We ran LDA on tetragonal (P42/nmc) ZrO₂ co-doped with 6.25 at.% Al and 6.25 at.% Ta (cation basis) (lattice-matched to the polar phase's (001) plane under +2% biaxial strain, own minimum-energy orientation, cation disorder from a single Zr₂₈Al₂Ta₂O₆₄ SQS) (remark: not checked against measurements; the tetragonal cell is distorted, and is tetragonal only on average) and found that its average high-frequency dielectric constant ε_∞ is 5.34.